Simulation summary

At the r2SCAN meta-GGA level, an added S atom in CoSi2 (space group Fm-3m) (having taken the site of one Co, which it pushed off) (remark: probably only metastable against splitting into two defects) shows a S offset from the closest perfect-lattice Co site of 0.29 Å.